First-principles data

At the AM05 level, RuNi2Al3 [P4/mmm] shows a cell volume per atom of 12 Å³/atom.
According to PBEsol, Ta2CoRu5 [I4/mmm] (under 6 GPa pressure) (remark: without LO-TO splitting) has an ω_max(Γ) of 269 1/cm.